- aqueous conversion of [La(H3SiO4)(OH)(H2O)6]⁺ (square antiprismatic, singlet, ligand bound by 1 O, protonated at O ×3) to [La(H3SiO4)(OH)(H2O)5]⁺ (capped trigonal prismatic, singlet, ligand bound by 1 O, protonated at O ×3), balanced by liquid water; ligand, in any protonation state: silicate: r²SCAN-D4/SMD//B3LYP-D4 with no outer waters (remark: not checked against measurements) standard free energy change ΔG° at 25 °C 10.2 kJ/mol
- aqueous conversion of [WF3(OH)2(H2O)]⁻ (octahedral, triplet) to [WOF3(H2O)2]⁻ (octahedral, singlet), H₂O(l) used to balance the equation: ωB97M-V/SMD//B3LYP-D4 with no outer waters (remark: not checked against measurements; a species may have a lower form) standard free energy change ΔG° at 25 °C 50.9 kJ/mol
- aqueous conversion of [Ce(P2O7)(H2O)6]⁻ (square antiprismatic, doublet, ligand bound by 2 phosphoryl O) to [Ce(P2O7)(H2O)5]⁻ (dodecahedral, doublet, ligand bound by 3 phosphoryl O), balanced by liquid water; ligand, in any protonation state: pyrophosphate: PBE0-D3(BJ)/SMD//B3LYP-D4 with no outer waters (remark: not checked against measurements) standard free energy change ΔG° at 25 °C 12.5 kJ/mol
- the aqueous conversion of [Mn(C2H7NO)2(H2O)2]²⁺ (distorted octahedral, sextet, ligand bound by 2 alcohol OH and 2 amine N, protonated at coordinated alcohol O ×2) to [Mn(C2H7NO)2(H2O)3]²⁺ (octahedral, sextet, ligand bound by 1 alcohol OH and 2 amine N, protonated at alcohol O and coordinated alcohol O), balanced by liquid water; ligand, in any protonation state: ethanolamine: r²SCAN-D4/SMD//B3LYP-D4 with no outer waters (remark: not checked against measurements) standard free energy change ΔG° at 25 °C 12.9 kJ/mol
- aqueous conversion of [Ce(C3H2O4)3(H2O)2]³⁻ (distorted square antiprismatic, doublet, ligand bound by 6 carboxyl O) to [Ce(C3H2O4)3]³⁻ (octahedral, doublet, ligand bound by 6 carboxyl O), balanced by liquid water; ligand, in any protonation state: malonate: PBE0-D3(BJ)/SMD//B3LYP-D4 with no outer waters (remark: not checked against measurements) standard free energy change ΔG° at 25 °C -9.8 kJ/mol
- the aqueous conversion of [MoO(SO4)(OH)(H2O)3] (distorted octahedral, doublet, ligand bound by 1 sulfuryl O) to [MoO(SO4)(OH)(H2O)2] (octahedral, doublet, ligand bound by 2 sulfuryl O), balanced by liquid water; ligand, in any protonation state: sulfate: LC-ωPBE-D3(BJ)/SMD//B3LYP-D4 with no outer waters (remark: not checked against measurements) standard free energy change ΔG° at 25 °C 6.0 kJ/mol
- aqueous conversion of [Ba(NO3)(OH)(H2O)7] (roughly tricapped trigonal prismatic, singlet, ligand bound by 1 O) to [Ba(NO3)(OH)(H2O)6] (dodecahedral, singlet, ligand bound by 1 O), balanced by liquid water; ligand, in any protonation state: nitrate: r²SCAN-D4/SMD//B3LYP-D4 with no outer waters (remark: not checked against measurements) standard free energy change ΔG° at 25 °C 2.1 kJ/mol
- aqueous conversion of [Cu(C6H6NO6)(H2O)2]⁻ (octahedral, doublet, ligand bound by 1 amine N and 3 carboxyl O) to [Cu(C6H6NO6)(H2O)]⁻ (trigonal bipyramidal, doublet, ligand bound by 1 amine N and 3 carboxyl O), balanced by liquid water; ligand, in any protonation state: nitrilotriacetate: r²SCAN-D4/SMD//B3LYP-D4 with no outer waters (remark: not checked against measurements) standard free energy change ΔG° at 25 °C -8.3 kJ/mol
- aqueous conversion of [Cu(C4H5NO4)(H2O)2] (square pyramidal, doublet, ligand bound by 1 amine N and 2 carboxyl O) to [Cu(C4H5NO4)(H2O)3] (square pyramidal, doublet, ligand bound by 1 amine N and 1 carboxyl O), balanced by liquid water; ligand, in any protonation state: L-aspartate: LC-ωPBE-D3(BJ)/SMD//B3LYP-D4 with no outer waters (remark: not checked against measurements) standard free energy change ΔG° at 25 °C 2.1 kJ/mol
- the aqueous conversion of [Te(H3SiO4)(OH)3] (seesaw, singlet, ligand bound by 1 O, protonated at O ×3) to [TeO(H3SiO4)(OH)] (trigonal pyramidal, singlet, ligand bound by 1 O, protonated at O ×3), balanced by liquid water; ligand, in any protonation state: silicate: r²SCAN-D4/SMD//B3LYP-D4 with no outer waters (remark: not checked against measurements) standard free energy change ΔG° at 25 °C 7.6 kJ/mol
- aqueous conversion of [Mn(C2H4NO2)(OH)(H2O)3] (octahedral, sextet, ligand bound by 1 amine N and 1 carboxyl O) to [Mn(C2H4NO2)(OH)(H2O)2] (trigonal bipyramidal, sextet, ligand bound by 1 amine N and 1 carboxyl O), balanced by liquid water; ligand, in any protonation state: glycinate: ωB97M-V/SMD//B3LYP-D4 with 12 explicit outer waters and a learned potential's vibrations (remark: not checked against measurements; unsure by about 10 kJ/mol) standard free energy change ΔG° at 25 °C 14.0 kJ/mol
- aqueous conversion of [Ga(C7H6N2)(OH)(H2O)4]²⁺ (octahedral, singlet, ligand bound by 1 ring N, protonated at ring N) to [Ga(C7H6N2)(OH)(H2O)3]²⁺ (trigonal bipyramidal, singlet, ligand bound by 1 ring N, protonated at ring N), balanced by liquid water; ligand, in any protonation state: benzimidazole: LC-ωPBE-D3(BJ)/SMD//B3LYP-D4 with no outer waters (remark: not checked against measurements) standard free energy change ΔG° at 25 °C 2.7 kJ/mol
- aqueous conversion of [Ba(C3H3O4)(H2O)8]⁺ (capped square antiprismatic, singlet, ligand bound by 1 carboxyl O, protonated at carboxyl O) to [Ba(C3H3O4)(H2O)7]⁺ (dodecahedral, singlet, ligand bound by 1 carboxyl O, protonated at carboxyl O), balanced by liquid water; ligand, in any protonation state: malonate: ωB97M-V/SMD//B3LYP-D4 with no outer waters (remark: not checked against measurements) standard free energy change ΔG° at 25 °C -7.5 kJ/mol
- aqueous conversion of [Sc(C6H5O7)(OH)(H2O)3]⁻ (distorted capped trigonal prismatic, singlet, ligand bound by 1 alcohol OH and 2 carboxyl O, protonated at coordinated alcohol O) to [Sc(C6H5O7)(OH)(H2O)2]⁻ (octahedral, singlet, ligand bound by 1 alcohol OH and 2 carboxyl O, protonated at coordinated alcohol O), balanced by liquid water; ligand, in any protonation state: citrate: ωB97M-V/SMD//B3LYP-D4 with no outer waters (remark: not checked against measurements) standard free energy change ΔG° at 25 °C -11.6 kJ/mol
- aqueous conversion of [WO2(C7H4O3)(OH)2]²⁻ (distorted octahedral, singlet, ligand bound by 1 carboxyl O and 1 phenolic O) to [WO2(C7H5O3)(OH)3]²⁻ (octahedral, singlet, ligand bound by 1 carboxyl O, protonated at phenolic O), balanced by liquid water; ligand, in any protonation state: salicylate: r²SCAN-D4/SMD//B3LYP-D4 with no outer waters (remark: not checked against measurements) standard free energy change ΔG° at 25 °C 21.5 kJ/mol
- the aqueous conversion of [Au(SO4)2(H2O)2]⁻ (square planar, singlet, ligand bound by 2 sulfuryl O) to [Au(HSO4)(SO4)(OH)(H2O)]⁻ (square planar, singlet, ligand bound by 2 sulfuryl O, protonated at sulfuryl O), balanced by liquid water; ligand, in any protonation state: sulfate: LC-ωPBE-D3(BJ)/SMD//B3LYP-D4 with no outer waters (remark: not checked against measurements) standard free energy change ΔG° at 25 °C -1.3 kJ/mol